Simulation summary

Within HSE, a defect pair of N replacing O and the H interstitial in β-Ga2O3 (charge +1, spin 1/2, on the O site with 3 Ga at a mean 1.87 Å, about C1 symmetry, nucleus: Ga with 4 O at 1.81 to 1.88 Å, 3.4 Å from the atom with the most spin) (remark: this charge is never the stable one; the isotropic part lacks core polarization) is found to have a principal ⁶⁹Ga hyperfine value (smallest in size) of -5.83 MHz, a principal ⁶⁹Ga hyperfine value (middle in size) of -6.97 MHz and a principal ⁶⁹Ga hyperfine value (largest in size) of -6.99 MHz.

Within HSE, a N antisite on the Ga site in GaN (charge -1, spin 1/2, about Cs symmetry, nucleus: Ga with 4 N at 1.93 to 2.14 Å, 3.08 Å from the atom with the most spin, mean of 2 alike) (remark: the isotropic part lacks core polarization) is found to have a principal ⁶⁹Ga hyperfine value (smallest in size) of 11.4 MHz, a principal ⁶⁹Ga hyperfine value (middle in size) of 11.5 MHz and a principal ⁶⁹Ga hyperfine value (largest in size) of 16.2 MHz.

A defect pair of Si replacing Ga and the F interstitial in monoclinic ZnGaInO4 in P2/m, no. 10 (Ga and Zn ordered in rows, charge +1, spin 1/2, about C1 symmetry, nucleus: Ga with 4 O at 1.82 to 1.86 Å, 1.82 Å from the atom with the most spin) was studied in HSE (remark: a lower, rearranged state exists; the isotropic part lacks core polarization), where its principal ⁶⁹Ga hyperfine value (smallest in size) equals -77.5 MHz, its principal ⁶⁹Ga hyperfine value (middle in size) equals -79.0 MHz and its principal ⁶⁹Ga hyperfine value (largest in size) equals -80.5 MHz.